Simulation summary

## chromium(III) phosphide [I41md], constrained to the VP lattice
r²SCAN results
Fermi-surface average of v_F: 1.785 10⁵ m/s
maximum local spin moment: 1.406 μ_B

## L1₂-ordered AgPt3
LDA results
Fermi-surface average of v_F: 4.201 10⁵ m/s

## HfRu2Cu [P4/mmm], at 12 GPa
r²SCAN results
remark: doubtful
Fermi-surface average of v_F: 3.734 10⁵ m/s

## BaIPZr [R3m]
PBEsol results
Fermi-surface average of v_F: 2.255 10⁵ m/s

## SnTi3 [Pm-3m], +1.6% biaxial (001) strain at constant perpendicular cell length
HSE12s results
Fermi-surface average of v_F: 2.299 10⁵ m/s
energy relative to the unstrained structure: 7.617 meV/atom
mean in-plane stress σ_∥ (positive = tensile): 4.031 GPa

## InBi [P-6m2], +2% uniaxial strain along [0001], other dimensions held
PBEsol results
Fermi-surface average of v_F: 9.596 10⁵ m/s
energy relative to the unstrained structure: 2.585 meV/atom
uniaxial stress σ (positive in tension): 1.477 GPa

## tetragonal caesium superoxide [I4/mmm], +2.4% biaxial (001) strain at constant perpendicular cell length
PBEsol results
Fermi-surface average of v_F: 0.977 10⁵ m/s
energy relative to the unstrained structure: 3.205 meV/atom
mean in-plane stress σ_∥ (positive = tensile): 1.155 GPa

## AgCu [P4/mmm], -2% uniaxial strain along [100]
MN12-SX results
remark: doubtful
Fermi-surface average of v_F: 14.65 10⁵ m/s